First-principles data

* A15 V3Pd: DFT (LDA) average DOS within approximately ±0.2 eV of the Fermi level 1.598 states/eV per atom
* Na3SeF (Pm-3m): DFT-HSE06 calculated band-gap energy 3.17 eV